We ran r2SCAN on the Σ7 (21-30) twin boundary in WC-type TaN (remark: a lower structure may exist) and found that its distance from the center of the largest interstitial hole to the nearest nucleus is 2.34 Å.